Computed values

vacuum-separated HfO$_2$ (011) slab containing 8 cation planes and constructed from the non-centrosymmetric orthorhombic structure (space group Pca2_1), polarization along c, per 37 Å² cell: 3 H$_2$O on each side, 1 H⁺ removed from the positive side and added to the negative side by r2SCAN+rVV10 (remark: not checked against measurements) -> interlayer relaxation between cation layers 1 and 2 relative to the bulk (numbered from the positive polar surface) -6.2 %, interlayer relaxation between cation layers 2 and 3 relative to the bulk (numbered from the positive polar surface) 2.9 %, interlayer relaxation between cation layers 3 and 4 relative to the bulk (numbered from the positive polar surface) -1.1 %, interlayer relaxation between cation layers 4 and 5 relative to the bulk (numbered from the positive polar surface) 0.5 %, interlayer relaxation between cation layers 5 and 6 relative to the bulk (numbered from the positive polar surface) -0.4 %, interlayer relaxation between cation layers 6 and 7 relative to the bulk (numbered from the positive polar surface) 1.3 %
a free-standing (100) film of 6 cation layers cut from antipolar orthorhombic (Pbca) Hf0.5Zr0.5O2, indexed on a 10.0 × 5.2 × 5.1 Å cell, Hf and Zr in alternate planes, in-plane lattice relaxed, with areas as cut, bare by r2SCAN+rVV10 (remark: this method missed its lab check) -> deviation of the cation interplanar spacing d_1,2 from its bulk value (planes indexed from the surface, averaged over the two film surfaces) -2.5 %, deviation of the cation interplanar spacing d_2,3 from its bulk value (planes indexed from the surface, averaged over the two film surfaces) 0.1 %, deviation of the cation interplanar spacing d_3,4 from its bulk value (planes indexed from the surface, averaged over the two film surfaces) -0.4 %